First-principles data

Q: What does transition-state theory on ωB97M-V//r²SCAN+rVV10 give for the reaction N-H* + SiMe3(NMe2) → N-SiMe3* + HNMe2 (SiMe3(NMe2) = (dimethylamino)trimethylsilane) on β-phase Si₃N₄ (0001) facet with areal densities [Si-H] = 6.0 nm⁻² and [NH] = 6.0 nm⁻² (1.50 nm² cell, gas at 10 Pa) (remark: r2SCAN+rVV10 missed its lab check on sticking probabilities)?
A: The common logarithm of the forward reaction rate coefficient (per second, from the adsorbed state) at 250 °C is -11.7.

Task: estimate the transition-state theory on optB88-vdW//r²SCAN+rVV10 result for the reaction thiophene → C4H4S* (with its ring open) on bare Ru(0001) surface (1.01 nm² cell, gas at 10 Pa) (remark: r2SCAN+rVV10 missed its lab check on sticking probabilities).
Answer: activation energy for reaction out of the adsorbed state from the Arrhenius equation at 250 °C 0.22 eV, common logarithm of the forward reaction rate coefficient (per second, from the adsorbed state) at 250 °C 11.4, log10 kr (reverse reaction, kr in s⁻¹) at 250 °C 2.0 and base-10 logarithm of the reactive sticking coefficient, 250 °C 0.0

Q: What does optB88-vdW//r²SCAN+rVV10 give for the reaction HfCl4 → HfCl3* + Cl* at a full inhibitor layer of acetic acid (bound by AcOH → C2H3O2* + ½ H2; 7.2 per nm²), less one molecule per cell, on bare Pt(111) surface (1.67 nm² cell) (remark: not checked against measurements; an inhibitor lifts off the surface, over an unknown barrier; includes a rearrangement of the surface; the inhibitors move aside, over an unknown barrier)?
A: The TS energy relative to separated reactants is -1.04 eV, the energy barrier with respect to the adsorbed state is 0.03 eV and the increase in TS energy caused by the inhibitor, relative to the uninhibited surface, each at its best site is 0.19 eV.

Task: estimate the r²SCAN ΔSCF on r²SCAN+rVV10 geometries result for a C atom (in C2H5; bonded to 3 H and C, and to W of the surface; one of 2 alike) of reacted AlEt3 (split into C2H5Al (on W) and 2 × C2H5 (on W)) on bare W(110) (coverage 0.88 per nm²) (remark: its lab check passed, but had no case like this; other products may be lower).
Answer: C 1s core-level binding energy (CLBE, Fermi-level reference, aligned to one measured peak) 285.34 eV

Q: What does PBE0-D3(BJ)/SMD//B3LYP-D4 give for the formation of GeH₄ and Ge(OH)(OGeH₃)₃ from H₂O and Ge(GeH₃)(OGeH₃)₃ in aqueous solution (undissociated molecules at 1 mol/L in pure water, no explicit solvent) (remark: checked against only a few measurements)?
A: The free energy of reaction ΔGr (T = 25 °C) is -2.8 kJ/mol.

Task: estimate the hybrid DFT (HSE06) result for B2 RuZr in Pm-3m, #221 (r2SCAN structure).
Answer: areal ballistic conductance for transport normal to the (001) plane 0.388 ×10¹⁵ S/m², areal ballistic conductance for transport normal to the (110) plane 0.383 ×10¹⁵ S/m² and areal ballistic conductance for transport normal to the (111) plane 0.383 ×10¹⁵ S/m²

Task: estimate the DFT (r2SCAN) result for an O vacancy holding one H in amorphous In-Ga-Zn oxide (In:Ga:Zn = 1:3:6) (Fermi level at the conduction band minimum, against ½O2 and ½H2) (remark: a learned potential made the glass; not checked against measurements).
Answer: SD of E_form over sites (charge state +1) 0.33 eV

Task: estimate the r²SCAN+rVV10 result for the etch step (*Ge)2GeF2 + H2O(g) → (*Ge)GeF2(OH) + *GeH (H2O breaking the Ge-Ge back bond; once the site has reacted with 1 HF) on Ge(100)-(2×1), with one H on each dimer atom (1.28 nm² cell) (remark: this method missed its lab check on barriers).
Answer: reaction barrier measured from the adsorbed initial state 1.59 eV, barrier height relative to the separated reactants 1.21 eV, energy barrier for the reverse reaction 1.01 eV and overall activation energy (maximum energy increase from any state to any subsequent state) 1.59 eV

Task: estimate the PBEsol ΔSCF on r²SCAN+rVV10 geometries result for a surface Rh atom (bonded to 9 Rh, and to Cl of the adsorbate; 0.1 Å above the adsorbate-free surface's top heavy atom; one of 7 alike) beside the adsorbed product of the step MoCl5 → MoCl4* + Cl* on pristine Rh(111) (coverage 1.01 per nm²) (remark: its lab check passed, but had no case like this; the product may have lower forms).
Answer: Rh 3d5/2 core-level binding energy (CLBE, Fermi-level reference, aligned to one measured peak) 306.87 eV and binding energy offset of the rhodium 3d5/2 photoemission peak from the substrate's own peak -0.35 eV

Task: estimate the transition-state theory on optB88-vdW//r²SCAN+rVV10 result for the reaction [C7H17NO2Si]H* + HfCl4 → [C7H17NO2Si]HfCl3* + HCl at a full inhibitor layer of (3-aminopropyl)triethoxysilane (bound by APTES + H* → SiC7H18NO2* + C2H6O; 1.4 per nm²), less one molecule per cell, on a-SiO₂ (4.1 OH/nm²) (1.45 nm² cell, gas at 10 Pa) (remark: not checked against measurements; no saddle was found; one patch of a glass that a learned potential made; the products lie above the transition state; the slab has a lower form; with estimated vibrations).
Answer: base-10 logarithm of the per-site net rate in s⁻¹ at 150 °C, assuming no competing reactions -13.7, base-10 logarithm of the per-site net rate in s⁻¹ at 250 °C, assuming no competing reactions -8.6 and base-10 logarithm of the per-site net rate in s⁻¹ at 350 °C, assuming no competing reactions -5.2

Q: What does DFT (r2SCAN) give for an O atom (bonded to 3 Ga; 2.68 Å from the defect) at interstitial H (charge +1; as a hydroxyl; nearest metals Ga at 2.4 Å, Ga at 2.5 Å, Ga at 2.7 Å, Ga at 3.1 Å and Ga at 3.3 Å) in amorphous Ga₂O₃ (remark: such values missed their lab check; a learned potential made the glass; includes a lasting rearrangement of the glass)?
A: The ¹⁷O C_Q is 5.94 MHz and the quadrupole asymmetry parameter η is 0.70.

Task: estimate the rev-vdW-DF2 result for the cyclic adsorbate cyclo[CCHCHCHCHCH] on a Co(0001) slab.
Answer: Bader net charge Q_ads -0.63 e, ΔWF on adsorption, 0.85 nm² per adsorbate -0.93 eV and highest harmonic wavenumber of the adsorbate 3060 1/cm

Task: estimate the r²SCAN on PBEsol geometries result for randomly placed B atoms on Si sites in NiSi in Pnma (3.1 per 100 lattice sites, or 6% of the Si sites).
Answer: N(EF) 0.26 states/(eV atom)

Q: What does DD-PBE0 on HSE06 geometries give for a defect pair of a fluorine atom occupying a carbon lattice site and a nitrogen interstitial in 4H-silicon carbide (4H polytype, charge +1, spin 1/2, on the hexagonal site of C, about Cs symmetry, nucleus: N with 3 Si at 1.78 to 1.86 Å and 1 F at 1.96 Å, part of the defect and with the most spin) (remark: a lower, rearranged state exists)?
A: The ¹⁴N Fermi contact hyperfine constant is 30.2 MHz, the axial part b of the ¹⁴N hyperfine interaction (A∥ = a_iso + 2b) is 35.8 MHz, the ¹⁴N quadrupole coupling constant e²qQ/h is 2.31 MHz and the spin-up minus spin-down electron count in the atom's Voronoi cell is 0.663 electrons.

Task: estimate the r²SCAN+rVV10 result for an F atom (bonded to Ir of the surface; F-surface Ir 2.00 Å; one of 2 alike) of reacted NF3 (split into NO (with O from the slab, with no bond to the surface) and 3 × F (on Ir)) on Ir(111) slab with a p(2×2) array of O adatoms in threefold fcc positions (¼ monolayer) (coverage 0.98 per nm²) (remark: other products may be lower).
Answer: vertical distance above the highest heavy atom of the adsorbate-free surface 0.8 angstrom

Task: estimate the r²SCAN+rVV10 result for Sr-site-substituted SrTiO₃ in the perovskite structure (1 Ba per 4 f.u.) ((111) film clamped to the lattice of SrRuO3, space group Pm, pseudocubic axes a ≤ b ≤ c) (remark: not checked against measurements; for one orientation of the dopants).
Answer: lattice parameter along the a axis 3.916 angstrom, lattice constant b 3.919 angstrom, unit-cell dimension c 3.919 angstrom, volume per formula unit 60.13 Å3, mean octahedron–anion–octahedron bond angle 175.7 ° and max. cell-angle deviation from 90° 0.3 °

Q: What does ωB97M-V//ωB97X-D3(BJ) give for the homogeneous gas reaction in which Co(CH₂CHCH₂)(CO)₃ and Al(CH₃)₂Cl swap ligands to yield CoCl(CO)₃ and Al(CH₂CHCH₂)(CH₃)₂ (remark: not checked against measurements; DFT didn't confirm the whole path)?
A: The enthalpy of the singlet transition state for step 1 of 2 relative to the separated reactants at 298 K is 56.8 kJ/mol.

Task: estimate the LAK ΔSCF on r²SCAN geometries result for a Ti atom (bonded to 6 N at 2.07 to 2.16 Å; 2.3 Å into the electrode from the electrode's outer plane) in a stack of TiN(111)/amorphous HfO₂/TiN(111) with an excess of 5.2 O atoms nm⁻² (remark: atoms' shifts narrowly missed their lab check; one small model of the interface; the stack has a lower, rebuilt form).
Answer: Ti 2p3/2 core-electron binding energy (CEBE) from the Fermi level, with one-line calibration to experiment 455.08 eV and Ti 2p core-level shift relative to the mean binding energy inside the electrode 0.01 eV

Task: estimate the transition-state theory on optB88-vdW//r²SCAN+rVV10 result for the reaction O-H* + Ti(NMe2)4 → O-Ti(NMe2)3* + HNMe2 (Ti(NMe2)4 = tetrakis(dimethylamido)titanium) at a full inhibitor layer of aniline (bound by aniline + OH* → C6H6N* + H2O; 2.7 per nm²), less one molecule per cell, on a-TiO₂ (4.1 OH/nm²) (1.46 nm² cell, gas at 10 Pa) (remark: not checked against measurements; one patch of a glass that a learned potential made; with estimated vibrations).
Answer: base-10 logarithm of the per-site net rate in s⁻¹ at 150 °C, assuming no competing reactions 3.9, base-10 logarithm of the per-site net rate in s⁻¹ at 250 °C, assuming no competing reactions 4.1 and base-10 logarithm of the per-site net rate in s⁻¹ at 350 °C, assuming no competing reactions 3.4

Q: What does r²SCAN-D4/SMD//B3LYP-D4 with no outer waters give for the aqueous conversion of [Ta(C4H5NO4)(OH)3] (distorted octahedral, singlet, ligand bound by 1 amine N and 2 carboxyl O) to [Ta(C4H6NO4)(OH)4] (octahedral, singlet, ligand bound by 2 carboxyl O, protonated at amine N) (balanced by liquid water; ligand, in any protonation state: L-aspartate) (remark: not checked against measurements)?
A: The standard Gibbs energy change at 25 °C is 11.3 kJ/mol.

Q: What does LAK give for V_O in Mo(110)/a-Al₂O₃/Mo(110) (2.5 Å from the electrode's outer plane at interface 2, at a site bonded to 2 Al + 1 Mo, 8.9×10¹³ per cm²) (remark: one site in one model; not checked against measurements)?
A: The formation energy at the Fermi energy of the electrode, using the O₂ molecule as the chemical potential reference is 5.62 eV, the scavenging energy for moving this site's O to an interstitial site inside the electrode (negative = favourable) is 4.94 eV and the E(O moved to nearer interface) − E(O at this site) is 1.79 eV.

Q: What does DFT-PBEsol give for interfacial C in the Mo(110)/Ti-TiN(111) coincidence interface (Ti-terminated TiN) (one solute atom per 0.98 nm², matched at 14:13 surface cells, rotated by 0.8°, TiN strained by 0.2% and -2.7%) (remark: the same calculation in r2SCAN missed its lab check; an idealized interface, with no sites tried inside the TiN)?
A: The ΔW_sep per solute atom (Rice-Wang), solute on the Mo fracture surface, negative for embrittlement is 0.77 eV.

Q: What does RPBE//rev-vdW-DF2 give for the reaction MoH2(Cp)* → MoH(Cp)* + H* on Mo(321) (remark: the barrier may be far too high, as the path may not begin at the reactant's lowest pose; the top lies below the separated reactants or products)?
A: The activation energy (Ea) relative to the adsorbed reactant state is -0.15 eV.

Q: What does PBE0-D3(BJ) give for the gas-phase reaction Pt(PF3)4 → Pt(PF3)3 + PF3?
A: The length of the Pt-P bond to the dissociating ligand before dissociation is 2.226 angstrom, the sum of Wiberg-Mayer bond orders to the leaving ligand is 0.57, the relaxed force constant of the breaking bond is 206 N/m, the Bader charge of the leaving ligand in the reactant is 0.12 e and the electronic dissociation energy with fragments kept at their geometries in the reactant is 191 kJ/mol.